At the DFT (r2SCAN) level, ordered Mg$_{0.5}$Cd$_{0.5}$Te(11$\bar{2}$0) [R3m, no. 160] (slab thickness = 9.2 Å) shows a mean distance to the nearest neighbour of 2.761 Å, a distance between the film's outermost nuclei of 7.450 Å and a shortest distance between two atoms of 2.736 Å.

According to DFT-PBEsol, N on the O site ($\mathrm{N_{O}}$) (site 1 of 4) in ScTaO$_4$ [Pc, no. 7] (12.5% N doping) (remark: doubtful: two programs disagree under PBEsol) has a largest spin moment on one atom of 0.467 μB.

According to DFT-PBE, Li$_2$BiAsO$_6$ [R3, no. 146] has a bulk modulus of 61 GPa.

According to DFT (r2SCAN), anatase HfO$_2$(001) [I4$_1$/amd, no. 141] (slab thickness = 7.9 Å) has a calculated band gap of 4.17 eV. In experiments on bulk HfO2 (phase not stated), the band gap is 5.65 eV (300 K).

At the rVV10 level, a freestanding sheet of GeBi$_2$Te$_4$ [R$\bar{3}$m, no. 166] (1-layer slab) shows a calculated band gap of 0.97 eV. Experimentally, bulk GeBi2Te4 (trigonal, R-3m) has a band gap of 0.19 eV.

According to DFT (r2SCAN), Cd on the Mg site ($\mathrm{Cd_{Mg}}$) in MgCuZn [Imma, no. 74] (25% Cd doping) has a density of states within about 0.4 eV of the Fermi level of 0.216 states/eV per atom.

At the DFT (r2SCAN) level, LaY$_2$TaO$_7$ [Cmcm, no. 63] shows an energy of formation of -3.77 eV per atom.

According to DFT (r2SCAN), GeC(11$\bar{2}$0) [R$\bar{3}$m, no. 166] (slab thickness = 6.5 Å) has a work function of 4.77 eV.

According to RPBE, K$_2$ReI$_4$Cl$_2$ [I4/mmm, no. 139] has a calculated band gap of 0.66 eV.

At the DFT-PBE level, Cs₂LiSbI₄Br₂ [#6] (remark: doubtful: the cell and its end members may not have kept one structure) shows an energy of mixing from Cs2LiSbBr6 and Cs2LiSbI6 in the Amm2 structure of -2.923 meV/atom.

According to DFT-PBEsol, FePt3Ni2 [P4/mmm] has a density of states within about 0.4 eV of the Fermi level of 1.246 states/eV per atom, a spin polarisation near the Fermi level of -32.82 % and a largest spin moment on one atom of 2.860 μB.

At the DFT-PBE level, B2 CoTi(110) (slab thickness = 8.4 Å) shows a net moment of 0.10 μB per atom.

At the EAM (force field) level, the (0001) surface of AgAl [R-3m] (9.0 Å film) shows a surface energy of 0.81 J/m².

At the GFN1-xTB (tight binding) level, neutral interstitial Si ($\mathrm{Si_{i}}$) in ordered Sn$_{0.2}$Si$_{0.8}$C [Cm, no. 8] (30-atom supercell) shows a calculated widest gap near the Fermi level of 0.768 eV and a calculated gap between filled and empty levels of 0.768 eV.

According to DFT-PBE, a slab model of the (110) surface of ordered CoGa$_{0.5}$Al$_{0.5}$ (~8 Å thick, outermost Al replaced by In) has a calculated band gap of 0.00 eV.

According to revTPSS, TaNbO$_5$(100) [Pmn2$_1$, no. 31] (slab thickness = 5.8 Å) has an ionization potential of 6.13 eV.

According to DFT (r2SCAN), a neutral Ge vacancy ($\mathrm{V_{Ge}}$) (next to 2 Ge, 4 Si, 4 Ti and 2 W) in WTiSiGe [Pmm2, no. 25] (32 atoms per supercell, pure elements as reference) has a defect formation energy of 1.96 eV.

At the DFT-PBEsol level, ordered HgSe$_{0.5}$Te$_{0.5}$(11$\bar{2}$0) [P3m1, no. 156] (slab thickness = 8.9 Å) shows an ionization potential of 5.16 eV.

According to DFT-PBEsol, Ge on the Sb site ($\mathrm{Ge_{Sb}}$) in Au$_5$Sb [R32, no. 155] (sublattice concentration 1/4) (remark: doubtful) has a density of states within about 0.4 eV of the Fermi level of 0.300 states/eV per atom.

According to DFT-PBE, AgCuNiSn [F$\bar{4}$3m, no. 216] has an energy of formation of 0.02 eV per atom.

At the DFT-PBE level, a freestanding sheet of ZrPt$_3$Se$_8$ (remark: doubtful: it includes the strain energy of another functional's geometry) shows an energy of formation of -0.48 eV per atom.

According to SCAN, wurtzite SiC(10$\bar{1}$0) (H-terminated 13.3 Å slab) has an ionization potential of 5.15 eV.

At the PET-MAD-S 1.6 (machine-learned potential) level, LaAgAl$_3$(100) [I4mm, no. 107] (slab thickness = 10.9 Å) shows a surface energy of 1.19 J/m².

At the DFT (r2SCAN) level, alpha-V$_2$O$_5$(010) [Pmmn, no. 59] (slab thickness = 11.7 Å) shows an electron affinity of 5.47 eV. In the lab, V2O5 (Pmmn) shows an electron affinity of 6.46 eV.